Calculated properties

monoclinic zirconia, Cl_{O}-Ta_{Zr} pair, charge +1, spin 1/2, on the O site with 3 Zr at a mean 2.09 Å, about C1 symmetry, nucleus: Zr with 7 O at 2.04 to 2.32 Å, 4.0 Å from the atom with the most spin
functional: HSE06
remark: not checked against measurements
e²qQ/h (⁹¹Zr): -23.3 MHz
η_EFG: 0.76